Calculated properties

## α-AgGaO₂ (space group R3̄m, rhombohedral)
HSE06 results
κ_L along the highest-κ_L direction (BTE, HSE06, 300 K): 28.43 W m⁻¹ K⁻¹

## Y₂CrSbO₇ (space group Imma, orthorhombic), temperature: 300
HSE06 results
remark: without scattering by spins
κ_L along the highest-κ_L direction (BTE, HSE06, 300 K): 3.60 W m⁻¹ K⁻¹
κ_L,avg (300 K, isotopically pure, BTE, HSE06): 3.17 W m⁻¹ K⁻¹
κ_ph(300 K) along a from HSE06 Boltzmann transport calculations: 2.73 W m⁻¹ K⁻¹
phononic thermal conductivity κ_ph parallel to the crystallographic b axis at 300 K from the BTE at the HSE06 level: 3.60 W m⁻¹ K⁻¹
c-axis lattice thermal conductivity at 300 K from the Boltzmann transport equation with HSE06: 3.17 W m⁻¹ K⁻¹

## TlPrTe₂ (space group R3̄m, rhombohedral)
HSE06 results
κ_L along the highest-κ_L direction (BTE, HSE06, 300 K): 0.93 W m⁻¹ K⁻¹

## orthorhombic ZnGeN2 (space group Pna21)
HSE06 results
κ_L along the highest-κ_L direction (BTE, HSE06, 300 K): 68.14 W m⁻¹ K⁻¹
κ_L enhancement of the isotopically pure crystal over natural abundance at 300 K in HSE06: 7.7 %

## Ba₂ZnSb₂ (space group Ibam, orthorhombic), temperature: 300
HSE06 results
κ_L along the highest-κ_L direction (BTE, HSE06, 300 K): 1.55 W m⁻¹ K⁻¹
κ_L,avg (300 K, isotopically pure, BTE, HSE06): 1.35 W m⁻¹ K⁻¹
Γ_4ph/Γ_total of heat-carrying modes (300 K, BTE, HSE06): 6.9 %
mean free path above which phonons carry half of the heat at 300 K (Boltzmann transport, HSE06): 20.2 nm
κ_ph(300 K) along a from HSE06 Boltzmann transport calculations: 1.35 W m⁻¹ K⁻¹
phononic thermal conductivity κ_ph parallel to the crystallographic b axis at 300 K from the BTE at the HSE06 level: 1.12 W m⁻¹ K⁻¹

## LiSi₂N₃ (space group Cmc2₁, orthorhombic)
HSE06 results
κ_L along the highest-κ_L direction (BTE, HSE06, 300 K): 68.90 W m⁻¹ K⁻¹

## Cu2Al2TeS3 (space group C2)
HSE06 results
κ_L along the highest-κ_L direction (BTE, HSE06, 300 K): 4.99 W m⁻¹ K⁻¹

## CaNb₂O₄ (space group Pbcm, orthorhombic)
HSE06 results
κ_L along the highest-κ_L direction (BTE, HSE06, 300 K): 36.14 W m⁻¹ K⁻¹

## Cd₄OSe₃ (space group P4̄3m, cubic)
HSE06 results
κ_L along the highest-κ_L direction (BTE, HSE06, 300 K): 3.35 W m⁻¹ K⁻¹

## Ca₃(BO₃)P (space group P6₃/mmc, hexagonal)
HSE06 results
κ_L along the highest-κ_L direction (BTE, HSE06, 300 K): 3.37 W m⁻¹ K⁻¹

## Cu₂AlBS₄ (space group I4̄, tetragonal)
HSE06 results
κ_L along the highest-κ_L direction (BTE, HSE06, 300 K): 6.91 W m⁻¹ K⁻¹

## m-LaNbO₄, temperature: 300
HSE06 results
κ_L along the highest-κ_L direction (BTE, HSE06, 300 K): 3.45 W m⁻¹ K⁻¹
κ_L,avg (300 K, isotopically pure, BTE, HSE06): 3.31 W m⁻¹ K⁻¹
Γ_4ph/Γ_total of heat-carrying modes (300 K, BTE, HSE06): 5.7 %
mean free path above which phonons carry half of the heat at 300 K (Boltzmann transport, HSE06): 9.4 nm
κ_ph(300 K) along a from HSE06 Boltzmann transport calculations: 3.45 W m⁻¹ K⁻¹
phononic thermal conductivity κ_ph parallel to the crystallographic b axis at 300 K from the BTE at the HSE06 level: 3.45 W m⁻¹ K⁻¹